DFT results

r2SCAN predicts that the (010) face of Sc6IrCo5 (Cmmm) (13.1 Å film) has a mean distance to the nearest neighbour of 2.676 Å, a distance between the film's outermost nuclei of 11.13 Å and a shortest distance between two atoms of 2.630 Å. r2SCAN gives the (010) face of Ti3C2N (Immm) (4.3 Å film) a mean distance to the nearest neighbour of 2.066 Å, a distance between the film's outermost nuclei of 2.193 Å and a shortest distance between two atoms of 2.040 Å. PBEsol predicts that a (110)-oriented film of TaOsSb (about 13 Å thick (on the ordered crystal's own axes), with P for the outermost Sb) has a mean distance to the nearest neighbour of 2.562 Å, a height between the outermost atoms of 10.68 Å and a distance from a replaced site to the nearest atom of the rest of the film of 2.498 Å. HSE06+D3 gives a 2D sheet of copper trifluoride (C2/m) (2 layers) a mean distance to the nearest neighbour of 1.895 Å, a height between the outermost atoms of 6.671 Å and a mean spacing of the layers of 4.632 Å. HSE06 gives the (010) face of CuBSSe (Cc) (10.8 Å film) a mean distance to the nearest neighbour of 2.045 Å, a distance between the film's outermost nuclei of 10.26 Å and a shortest distance between two atoms of 1.868 Å. PBEsol predicts that a (100)-oriented film of BaMgAsF (about 11 Å thick (on the ordered crystal's own axes), with P for the outermost As) has a mean distance to the nearest neighbour of 2.549 Å, a height between the outermost atoms of 8.581 Å and a distance from a replaced site to the nearest atom of the rest of the film of 2.459 Å. r2SCAN gives the (100) face of Fe2Pd8Au (C2/m) (13.2 Å film) a mean distance to the nearest neighbour of 2.581 Å, a distance between the film's outermost nuclei of 11.96 Å and a shortest distance between two atoms of 2.428 Å. HSE06 predicts that the (010) face of MgZn2S2Te (Imm2) (10.2 Å film) has a mean distance to the nearest neighbour of 2.403 Å, a distance between the film's outermost nuclei of 8.979 Å and a shortest distance between two atoms of 2.299 Å. r2SCAN gives the (100) surface of Cs3PtO4 (I4/mmm) (13.5 Å film) a mean distance to the nearest neighbour of 2.282 Å, a distance between the film's outermost nuclei of 12.38 Å and a shortest distance between two atoms of 1.842 Å. r2SCAN gives the (10-10) face of Ni3Cu5In4 (P-3m1) (3.7 Å film) a mean distance to the nearest neighbour of 2.518 Å, a distance between the film's outermost nuclei of 4.368 Å and a shortest distance between two atoms of 2.496 Å. PBEsol predicts that the (100) surface of Pd5Ni2 (I4/mmm) (5.4 Å film) has a mean distance to the nearest neighbour of 2.521 Å and a shortest distance between two atoms of 2.337 Å. PBEsol predicts that the (110) face of CsCl-type neptunium monoarsenide (9.7 Å film) has a mean distance to the nearest neighbour of 2.932 Å, a distance between the film's outermost nuclei of 7.630 Å and a shortest distance between two atoms of 2.880 Å.